{"compound": "Ta2AlC", "space_group": "P6_3/mmc, no. 194", "system": "vacancy-assisted molybdenum migration, Al-site substitutional–vacancy pair, vacancy also on the Al site", "method": "HSE06 on r²SCAN geometries", "remark": "not checked against measurements; a hybrid on so coarse a k-mesh is unreliable in a metal; activation energies built on it missed their lab check", "E_m in the (001) plane [eV]": 1.46, "highest transition-state energy among the impurity hops, referenced to the ground-state impurity–vacancy complex [eV]": 1.46}
{"compound": "hydroxylated monoclinic HfO2(-111), with 2.3 terminal OH and 2.3 bridging OH per nm²", "system": "reaction O-H* + NbCl5 → O-NbCl4* + HCl (first ligand exchange), 1.31 nm² cell", "method": "rev-vdW-DF2//r²SCAN+rVV10", "remark": "not checked against measurements; other bonds change too", "ΔE_rxn from separated reactants to products still adsorbed on the surface [eV]": -1.98}
{"compound": "a single Mn adatom on α-cristobalite SiO2(101) with 2.4 OSiMe3 and 2.4 OH per nm²", "system": "unreacted with the surface", "method": "PBEsol", "remark": "the same calculation in r2SCAN+rVV10 missed its lab check; an atom lies within the surface", "energy released on adsorbing a free atom from vacuum (positive if exothermic) [eV]": 0.32}
{"compound": "GaAs(110), with one OH on each top Ga and one H on each top As", "system": "recoil ejection of AsH from the surface, kick along the outward normal to the group AsH as a whole, which has 3 As-Ga bonds to the surface and whose As lies 2.08 Å below the highest atom, 1.35 nm² cell at 0 K, one trajectory after a recoil of 8.669 eV", "method": "r²SCAN molecular dynamics", "strongest force attracting the AsH species back towards the surface [eV/Å]": 3.41, "outward normal displacement Δz of AsH at the force maximum [Å]": 1.23, "polar emission angle of AsH on clearing the surface [degrees]": 24, "E_∥ of AsH as it clears the surface [eV]": 0.20, "internal kinetic energy E_kin,int of AsH on clearing the surface [eV]": 0.22, "substrate kinetic energy as AsH escapes from the surface [eV]": 1.26}
{"compound": "monoclinic zirconium dioxide", "system": "chlorine incorporated on the oxygen sublattice neighboring nitrogen incorporated on the oxygen sublattice, charge -1, spin 1/2, on the O site with 4 Zr at a mean 2.21 Å and the O site with 3 Zr at a mean 2.09 Å, about C1 symmetry, nucleus: Zr with 6 O at 2.10 to 2.28 Å and 1 Cl at 2.42 Å, with the most spin", "method": "HSE06", "site spin magnetisation (Voronoi-cell integration) [electrons]": 0.392, "PAW-sphere s spin population of the atom [electrons]": 0.032, "atomic d spin population ρ_d (PAW sphere) [electrons]": 0.290}
{"compound": "gas-phase dissociative ionization e⁻ + AlMe3(thf) → AlMe3⁺ + THF + 2 e⁻", "system": "thf: tetrahydrofuran", "method": "CCSD(T)//ωB97X-D3(BJ)", "remark": "not checked against measurements", "reaction threshold energy from thermochemistry at 0 K [eV]": 9.99}
{"compound": "amorphous ternary oxide containing indium and gallium in a mole ratio of 1 to 5", "system": "Ga atom (bonded to 4 O; to 5 O without the defect; 3.69 Å from the defect) at an O vacancy (charge +2; the missing O was bonded to 1 In and 2 Ga; nearest metals Ga at 2.5 Å, In at 2.7 Å, In at 3.4 Å, Ga at 3.6 Å and Ga at 3.7 Å)", "method": "HSE06 on r²SCAN geometries", "remark": "such values missed their lab check; a learned potential made the glass; includes a lasting rearrangement of the glass", "⁷¹Ga quadrupole coupling C_Q (eQV_zz/h) [MHz]": -27.4}
{"compound": "amorphous 10:1:1 indium-gallium-zinc oxide", "system": "In atom (bonded to 6 O at 2.02 to 2.36 Å), non-defective cell, melt-quench realization 5", "method": "r²SCAN", "remark": "such values missed their lab check, which had only other elements; a learned potential made the glass", "quadrupole coupling constant C_Q of ¹¹⁵In [MHz]": -312, "η (EFG)": 0.32}
{"compound": "C on S's site in free-standing monolayer MoS2 (2H) under 4% biaxial tension", "method": "HSE06", "stable charge state at midgap Fermi level [e]": 0.00, "lone stable charge state [e]": 0.00}
{"compound": "alpha-aluminum oxide", "space_group": "R-3c, no. 167", "system": "technetium incorporated on the aluminum sublattice, total magnetic moment 1 μB for q = -1 and 0 μB for q = -2", "method": "HSE06 + one-dimensional multiphonon theory", "remark": "a lower electronic state was found; such values missed their lab check badly, and real capture can be far faster", "electron capture cross-section σ_n at 300 K via direct multiphonon emission, defect charge q = -1 before capture [cm²]": 3.1e-18, "electron capture cross-section σ_n at 150 K via direct multiphonon emission, defect charge q = -1 before capture [cm²]": 8.5e-19, "electron capture cross-section σ_n at 450 K via direct multiphonon emission, defect charge q = -1 before capture [cm²]": 5e-18, "direct multiphonon rate coefficient for electron capture at T = 300 K into the defect with initial charge q = -1 [cm³/s]": 5.8e-11, "E_a of the electron capture cross section around 300 K, defect initially in charge state -1 [eV]": 0.04}
{"compound": "ScAl", "space_group": "Pm-3m, no. 221", "system": "free-standing [111] nanowire (d = 0.77 nm), 14 atoms per unit cell, composition Al7Sc7", "method": "r²SCAN", "remark": "not checked against measurements; partly reconstructed from the ideal cut; magnetic here, unlike the bulk, perhaps spuriously", "energy per atom relative to the bulk crystal at 0 K [eV/atom]": 0.945, "excess energy normalized by the nominal surface area at 0 K [J/m2]": 1.51}
{"compound": "dissociation of adsorbed Al(CH3)2Cl into Al(CH3)2* and Cl* on Al-terminated Ni2Al3(10-11)", "method": "rev-vdW-DF2", "transition-state Al–Cl bond length for the bond being broken [Å]": 3.00, "absolute value of the transition-state imaginary frequency, frozen slab [cm^-1]": 97, "transition-state net Bader charge of the adsorbate [e]": -1.35, "zero-point vibrational energy correction to the forward reaction barrier [eV]": -0.01}
{"compound": "Si2CN4", "space_group": "Aea2", "system": "Fe on C's site, with the pure elements as reservoirs", "method": "rev-vdW-DF2 with HSE06 band edges", "remark": "not converged with the cell's size; not checked against measurements", "formation energy for E_F in the middle of the band gap [eV]": 4.00, "most stable charge state with the Fermi level at midgap [e]": 0.00}
{"compound": "aqueous oxidation of the Si-Ge bond in SiH2(OH)-GeH3, a cluster model of SiGe, by peracetic acid with HF", "system": "3 extra explicit H2O, preassociated etchant at 1 mol/L, multistep oxidation", "method": "ωB97M-V/SMD//B3LYP-D4", "remark": "this method missed its lab check", "complexation free energy at 25 °C (reactant complex minus separated reactants) [kJ/mol]": 24.1, "first transition-state Gibbs energy referenced to infinitely separated reactants (silicon–fluorine bond formation and 5 hydrogen transfers, 25 °C) [kJ/mol]": 66.1, "relative free energy ΔG of the adduct IM1 at 25 °C (separated reactants taken as zero) [kJ/mol]": 6.8, "relative Gibbs energy of TS2 (Si-O formation and H transfer, 25 °C, separated reactants = 0) [kJ/mol]": 69.4, "Gibbs energy ΔG of the 2nd intermediate (addition complex) relative to the infinitely separated reactants at 25 °C [kJ/mol]": 65.6, "Gibbs energy of the third transition state relative to the separated reactants (Ge-O forms, Si-Ge breaks and O-O breaks, 25 °C) [kJ/mol]": 81.3}
{"compound": "polar orthorhombic (Pca21) HfO2 with Sc on 12.5% of the cation sites and compensating vacancies on 3.12% of the O sites", "system": "clamped to the polar phase's (001) plane at -2% biaxial strain, in its own lowest orientation, one quasi-random Hf28Sc4O62 cell", "method": "r²SCAN+rVV10", "remark": "not checked against measurements", "shortest axis of the pseudocubic unit cell [Å]": 4.929, "middle pseudocubic lattice parameter [Å]": 5.100, "pseudocubic long-axis length [Å]": 5.233}
{"compound": "amorphous Hf0.5Zr0.5O2 on amorphous SiO2", "system": "Zr atom (bonded to 5 O at 1.94 to 2.16 Å; 2.0 Å from the defect's centre; 1.3 Å into the amorphous Hf0.5Zr0.5O2 from the interface) at an O vacancy (charge +2; 0.3 Å into the amorphous Hf0.5Zr0.5O2 from the interface) in a stack", "method": "r²SCAN ΔSCF on HSE06 geometries", "remark": "atoms' shifts narrowly missed their lab check; one small model of the interface; includes a wider rearrangement of the stack; atoms move off their sites", "defect-induced shift in the Zr 3d binding energy of the same atom [eV]": 1.02}
{"compound": "β-Si3N4(0001) surface with 6.0 NH2/nm² and 6.0 NH/nm²", "system": "reaction N-SiCl3* + NH2 → N-SiCl2(NH2)* + Cl (ligand's substitution by a radical; following N-H* + SiCl4 → N-SiCl3* + HCl; the grafted Si is bonded to one NH of the surface), slab model with a 1.50 nm² lateral cell", "method": "transition-state theory on HSE06-D3(BJ)//r²SCAN+rVV10 with a ωB97M-V cluster correction", "remark": "not checked against measurements; its electronic state is in doubt; the products lie above the transition state", "decadic logarithm of the kinetic constant in 1/s from the starting configuration of the reaction path at 300 °C": 7.9, "decadic logarithm of the kinetic constant in 1/s from the starting configuration of the reaction path at 400 °C": 8.4}
{"compound": "the transition state of the gas-phase reaction Ru(C2H5)Cp(CO)2 + Si(NH2)(OSiH3)3 → Ru(NHSi(OSiH3)3)Cp(CO)2 + C2H6", "system": "singlet path, step 2 of 3; second reactant: a molecular model of an amino group on oxide; surface modeled: silicon oxynitride", "method": "ωB97X-D3(BJ)", "imaginary-mode wavenumber (magnitude) [cm^-1]": 68, "additional inter-reactant C–N bond distance [Å]": 1.42, "C–N Mayer BO (additional inter-reactant bond)": 0.77, "Hirshfeld charge of the first reactant fragment [e]": 0.06}
{"compound": "amorphous 2:1:3 indium-gallium-zinc oxide", "system": "O atom (bonded to 2 In and 1 Ga; 1.63 Å from the defect) at interstitial H (charge +1; as a hydroxyl; nearest metals In at 2.5 Å, In at 2.6 Å, Ga at 2.6 Å, Zn at 2.7 Å and In at 2.7 Å)", "method": "r²SCAN", "remark": "such values missed their lab check; a learned potential made the glass", "¹⁷O C_Q [MHz]": -4.38, "η (EFG)": 0.82}
{"compound": "MgZn7Se8", "space_group": "F-43m", "system": "As on Se's site, an ordered alloy, on the 16e site with 4 Zn neighbours at a mean 2.47 Å", "method": "r²SCAN with HSE06 band edges", "remark": "such peaks were too low in GaN; this method missed its lab check on levels", "emission maximum assuming radiative electron capture by a center of charge 0 [eV]": 1.51}
{"compound": "otherwise H-terminated Si(110)", "system": "band of the Si-H stretch of SiH bonded to Ge and two Si (one mode per cell) beside the reacting site before the step SiH2Cl2(g) → SiHCl2* + H* (at two bonded surface atoms (bare Ge and bare Ge)), computational cell 1.3 nm² in area", "method": "PBEsol", "remark": "not checked against measurements", "IR intensity per cell from the dynamic dipole normal to the surface [km/mol]": 6.7}
{"compound": "reaction MoH2(EtCp)2* → MoH(EtCp)2* + H* on Mo(110) precovered with 9.1 CO per nm²", "system": "slab area 1.75 × 10⁻¹⁴ cm² per cell", "method": "harmonic transition-state theory on RPBE//rev-vdW-DF2", "remark": "an adsorbate's ring lies on the surface, and has nearly left its metal; an adsorbed state may be short-lived; may be too fast, as any rise to the separated fragments isn't counted; the reactant is unbound in this method, so this means little", "lg(k_fwd/s⁻¹) at 200 °C": 10.1, "lg(k_fwd/s⁻¹) at 300 °C": 10.7, "lg(k_fwd/s⁻¹) at 400 °C": 11.1}
{"compound": "Nb_5 cluster adsorbed on Ir(111)", "system": "no reaction with the surface", "method": "RPBE", "remark": "the same calculation in r2SCAN+rVV10 missed its lab check", "heaped or upright form energy, taken relative to the flat-lying form [eV]": 0.91}
{"compound": "4H-silicon carbide", "space_group": "P6_3mc, no. 186", "system": "magnesium incorporated on the silicon sublattice neighboring a carbon interstitial, at the k site of the Si sublattice, magnetization 1 μB (charge state +1) and 0 μB (charge state 0), metastable geometry in charge state +1", "method": "DD-r²SCAN", "remark": "such values missed their lab check", "E_em for electron capture at q = +1 (vertical, if radiative) [eV]": 2.72, "vertical photoionization energy for electron emission from charge state 0 [eV]": 3.43, "E_em for hole capture at q = 0 (vertical, if radiative) [eV]": 0.07, "vertical photoionisation energy for hole release from charge state +1 [eV]": 0.78}